Simulation summary

HSE06 run on Ti2W5 (space group R-3m) finished: bulk elastic modulus = 257 GPa
LDA run on Ca3Ag3Ga (space group P-1), Al-for-Ga substitution (AlGa), 1 in every 4 substituted (remark: doubtful: it includes the strain energy of another functional's geometry) finished: ΔE_sub = 0.26 eV